Calculated properties

We ran DFT-PBEsol on the ordered In0.5Al0.5Se(100) surface [P-1, triclinic] (4.9 Å film) and found that its ionisation energy is 5.1 eV.

When a two-dimensional crystal of Hf3Zr2S8Te2 is calculated with DFT-r2SCAN, the ionisation energy is 5.3 eV.

When the MgGaAs(001) surface [C2, monoclinic] (22.5 Å film) is calculated with HISS+SOC, the ionisation energy is 3.7 eV.

We ran DFT-r2SCAN on the Cs2WO2F4(010) surface [C2/m, monoclinic] (9.2 Å film) and found that its ionisation energy is 6.0 eV.

We ran DFT-PBEsol on the rock salt strontium sulphide(110) surface [Fm-3m, cubic] (4.2 Å film) and found that its ionisation energy is 4.6 eV.

We ran DFT-PBEsol on a (010) film of Cu2SiS3 (about 11 Å thick (on the ordered crystal's own axes), with O for the outermost S) and found that its ionisation energy is 4.6 eV.

We ran DFT-r2SCAN on the Zn2OS(110) surface [I-42d, tetragonal] (7.0 Å film) and found that its ionisation energy is 6.2 eV.

When a two-dimensional crystal of ordered MoSe1.6Te0.4 is calculated with DFT-r2SCAN, the ionisation energy is 5.3 eV.

When the (11-20) surface of Cd3ZnS2Te2 [P3m1] (8.5 Å film) is calculated with DFT-HSE06, the ionisation energy is 6.1 eV.

We ran DFT-HSE06 on the TiGeO4(001) surface [P21/c, monoclinic] (4.9 Å film) and found that its ionisation energy is 8.2 eV.

We ran DFT-PBEsol on the CoAs2O6(11-20) surface [P-31m, trigonal] (7.2 Å film) (remark: not the ground state) and found that its ionisation energy is 6.1 eV.

We ran DFT-PBEsol on the (11-20) surface of Cd2ZnSe3 [P3m1] (10.5 Å film) and found that its ionisation energy is 5.7 eV.

We ran DFT-HSE06 on the (11-20) surface of Zr3N4 [R-3m] (3.4 Å film) and found that its ionisation energy is 4.7 eV.

When the (11-20) surface of BaTa2O6 [P-31m] (5.3 Å film) is calculated with DFT-HSE06, the ionisation energy is 7.4 eV.

We ran DFT-PBEsol on the ordered Mg0.5Zn0.5O(100) surface [Pmma, orthorhombic] (19.1 Å film) and found that its ionisation energy is 5.2 eV.

When the LiSrBi(100) surface [Pnma, orthorhombic] (16.2 Å film) is calculated with DFT (LDA), the ionisation energy is 3.9 eV.

We ran DFT-HSE06 on the (010) surface of CsBC2F8 [P21/m] (7.5 Å film) and found that its ionisation energy is 8.7 eV.

We ran r²SCAN+rVV10 on S on the I site (SI) (next to 2 Ca and 1 Sr) in a sheet of Sr2CaI6 (1 in 18) and found that its ionisation energy is 6.9 eV.

When the Bi3Te2Se2(110) surface [C2/m, monoclinic] (8.3 Å film) is calculated with DFT-r2SCAN, the ionisation energy is 4.4 eV.

We ran DFT-r2SCAN on the (100) surface of SrMg2O3 [Immm] (6.7 Å film) and found that its ionisation energy is 4.6 eV.

When the ordered HgSe0.2Te0.8(100) surface [I-4, tetragonal] (5.1 Å film) is calculated with DFT-PBEsol, the ionisation energy is 5.2 eV.

We ran DFT-r2SCAN on the ZrTiTe3(010) surface [P21/m, monoclinic] (7.6 Å film) and found that its ionisation energy is 4.7 eV.

When the BaCuBi(11-20) surface [P-6m2, hexagonal] (11.6 Å film) is calculated with DFT-HSE06, the ionisation energy is 3.5 eV.

When the Li4ZnN2(11-20) surface [R-3m, rhombohedral] (7.2 Å film) is calculated with DFT (LDA), the ionisation energy is 4.1 eV.